r2SCAN+rVV10 predicts that CdO₆Sb₂ [P-31m] has a magnetic moment per atom of 0.00 μ_B/atom. r²SCAN gives InS₈Zr₄ [R-3m] a magnetic moment per atom of 0.00 μ_B/atom. r²SCAN gives Au₃In₄Rb [P4/mmm] a magnetic moment per atom of 0.00 μ_B/atom. optB88-vdW predicts that Nb5Al2C3 [R-3m] has a magnetic moment per atom of 0.00 μ_B/atom. r2SCAN+rVV10 gives Ba₄Nd₄O₁₅PtZn₃ [P6₃mc] (remark: 4f moments left out) a magnetic moment per atom of 0.00 μ_B/atom. r²SCAN predicts that Al₅Mn₃ [I4/mmm] has a magnetic moment per atom of 0.35 μ_B/atom. r2SCAN+U predicts that F₂FeO₄PSr [P2₁/c] has a magnetic moment per atom of 0.00 μ_B/atom. r²SCAN gives Mg₄PdY [Cmcm] a magnetic moment per atom of 0.00 μ_B/atom. r²SCAN predicts that As₂PSr [P-1] has a magnetic moment per atom of 0.00 μ_B/atom. r²SCAN predicts that VSe [P63/mmc] has a magnetic moment per atom of 0.00 μ_B/atom. r²SCAN gives BaIn₆Pd [P4/mmm] a magnetic moment per atom of 0.00 μ_B/atom. r²SCAN predicts that Zr4CN [C2/m] has a magnetic moment per atom of 0.00 μ_B/atom. r2SCAN+rVV10 predicts that alpha-beryllium oxide has a magnetic moment per atom of 0.00 μ_B/atom. r²SCAN predicts that VCoB3 [Cmcm] has a magnetic moment per atom of 0.00 μ_B/atom. r²SCAN predicts that HfNSc [P3m1] (remark: the magnetic order is undecided) has a magnetic moment per atom of 0.11 μ_B/atom. r²SCAN predicts that Sc3Al2B2 [Cmmm] has a magnetic moment per atom of 0.00 μ_B/atom. r²SCAN gives CaHo₆Se₈ [Fm-3m] (remark: 4f moments left out) a magnetic moment per atom of 0.00 μ_B/atom. r2SCAN+U gives nickel orthosilicate [Fd-3m] a magnetic moment per atom of 0.00 μ_B/atom. r²SCAN predicts that LaMg12 [I4/mmm] has a magnetic moment per atom of 0.00 μ_B/atom. r²SCAN gives Ga₂MoTi₃ [P-3m1] a magnetic moment per atom of 0.00 μ_B/atom. r²SCAN predicts that Ge₄Y₃ [Cmcm] has a magnetic moment per atom of 0.00 μ_B/atom. B3LYP gives Zn2SiS4 [I-4] a magnetic moment per atom of 0.00 μ_B/atom. r2SCAN+rVV10 gives FNa₅Nd₄O₁₆Si₄ [I-4] (remark: 4f moments left out) a magnetic moment per atom of 0.00 μ_B/atom. HSE gives Al₂S₂Se [I4₁md] a magnetic moment per atom of 0.00 μ_B/atom.